TASK gives AlGaN₃Sc in #36 a computed largest spacing between adjacent energy levels near the Fermi level of 3.930 eV and a computed E_LUMO − E_HOMO of 3.930 eV.

r2SCAN predicts that a S_O center (site 2 of 4) in Bi₃IrO₇ in #63 (1 of 28 replaced) has a cell parameter a of 7.649 Å, a cell parameter along the b axis of 10.80 Å, a cell length c of 7.642 Å, an average bond length at the dopant site (2 nearest neighbors) of 2.162 Å and a lattice volume change on a per-atom basis of 2.592 %.

r2SCAN gives HfNi₉Si₂ in #123 a cell parameter a of 3.571 Å and a cell length c of 10.47 Å.

PET-OMat-S (machine-learned potential) predicts that Al₆CoCu₂Rh in #156 has a mean atomic volume of 14.8 A^3/atom.

HSE06 predicts that the (100) face of AgTi₂ in #139 (d_slab = 4.4 Å) has a computed bandgap energy of 0.00 eV.

PBEsol predicts that H₆LiNa₂Rh in #225 has an average electron effective mass of 0.68 m0.

r2SCAN+D3(BJ) predicts that N substituting for O (next to 2 Bi) in BaBi4O6Br2 in I4/mmm (1 in 12) has a DOS near EF (about ±0.4 eV) of 0.148 states/eV per atom.

PBEsol predicts that a neutral Rbᵢ center in rubidium indium molybdate (RbInMo₂O₈) in #164 (supercell of 36 atoms) has a computed largest spacing between adjacent energy levels near the Fermi level of 4.023 eV and a computed E_LUMO − E_HOMO of 0.000 eV.